{"formula": "densified amorphous SiO2", "case": "reaction Si-O + H2 → Si-H + H-O of one molecule with one Si-O bond, at one 1.65 Å bond picked for a low product, with the attacked Si bonded to 4 O, and the leaving O to 2 Si at an angle of 124° to the bond", "xc": "r²SCAN on r²SCAN+rVV10 geometries", "remark": "barely checked against measurements; the glass is a bond-switching model; probably about 0.2 eV too low, to judge by coupled cluster on molecules", "transition-state energy (relative to the free gas and the empty glass) [eV]": 2.26, "activation barrier (from the molecule's lowest state beside the bond) [eV]": 1.97}
{"formula": "hexagonal La2O3(0001) hydroxylated to 10.0 OH/nm²", "case": "reaction O-H* + O-La(C5H5)2* → (O)2La(C5H5)* + CpH (later ligand exchange; following O-H* + LaCp3 → O-La(C5H5)2* + CpH; the grafted La is bonded to one O and two OH of the surface), 1.20 nm² cell", "xc": "rev-vdW-DF2//r²SCAN+rVV10", "remark": "not checked against measurements", "reaction energy (to the separated products) [eV]": 1.49, "reaction energy (to the separated products, at the best site found) [eV]": 1.39, "reaction energy (to the adsorbed products, before desorption) [eV]": 0.89, "desorption energy of the gaseous product [eV]": 0.61}
{"formula": "Si-terminated C49-TiSi2(021) slab (cell edges a < c < b) with adsorbed SiBrI3", "xc": "optB88-vdW//rev-vdW-DF2", "remark": "the same calculation in rev-vdW-DF2 missed its lab check; some starts fell apart, so it may be short-lived", "adsorption energy (negative if bound) [eV]": -0.74, "formation energy (against HBr(g), SiH4(g), HI(g) and H2(g)) [eV]": -3.56}
{"formula": "reaction Pt(Cp)* + H* → Pt* + CpH* on Pt(111)", "xc": "harmonic transition-state theory on rev-vdW-DF2", "remark": "this method missed its lab check on barriers; the saddle is only one stage's, and another may be higher; DFT didn't follow the whole path", "log10 of the forward rate constant in s⁻¹ (200 °C, per site at unit coverages)": 0.6, "log10 of the forward rate constant in s⁻¹ (300 °C, per site at unit coverages)": 2.8, "log10 of the forward rate constant in s⁻¹ (400 °C, per site at unit coverages)": 4.3, "log10 of the backward rate constant in s⁻¹ (300 °C, per site at unit coverages)": 7.5}
{"formula": "gallium monophosphide (GaP)", "case": "H_i–Va_Ga center, charge 0, spin 1, about C3v symmetry, nucleus: H with 1 P at 1.41 Å, part of the defect, 2.86 Å from the atom with the most spin", "xc": "r²SCAN on HSE06 geometries", "isotropic ¹H hyperfine coupling a [MHz]": 0.56, "axial ¹H hyperfine coupling b (A∥ = a + 2b) [MHz]": 0.69, "net spin on the atom (in its Voronoi cell) [electrons]": 0.036}
{"formula": "bilayer of WSiGeN4 (N-Si-N-W-N-Ge-N from the bottom) in AbBcBbA BcCaCcB stacking", "case": "sites lettered from the bottom, anions in capitals", "xc": "HSE06 on r²SCAN+rVV10 geometries", "remark": "not checked against measurements", "valence band maximum relative to the vacuum above (at Γ) [eV]": -5.840, "share of the valence band maximum on layer 1 from the bottom [%]": 2, "share of the valence band maximum on layer 2 from the bottom [%]": 98, "conduction band minimum relative to the vacuum above (at K) [eV]": -4.037, "share of the conduction band minimum on layer 1 from the bottom [%]": 100, "share of the conduction band minimum on layer 2 from the bottom [%]": 0.00}
{"formula": "N2* on Al/Cu-terminated θ-CuAl2(101)", "xc": "rev-vdW-DF2", "remark": "this method missed its lab check on binding energies", "harmonic free energy of adsorption at 10 Pa (200 °C) [eV]": 0.77, "harmonic free energy of adsorption at 10 Pa (300 °C) [eV]": 0.94, "harmonic free energy of adsorption at 10 Pa (400 °C) [eV]": 1.10}
{"formula": "substrate-free GeO2 film (tetragonal rutile, P42/mnm) with (001) orientation and 10 layers of cations", "case": "2×2 cell, with 8 H2O taken up on each face per 78 Å² cell", "xc": "one-shot HSE06 on r²SCAN+rVV10 orbitals and geometries", "remark": "this method missed its lab check; sensitive to the arrangement of H; the k-mesh can miss a band edge", "ionisation energy (from the bulk band edge, mean of both faces) [eV]": 7.17}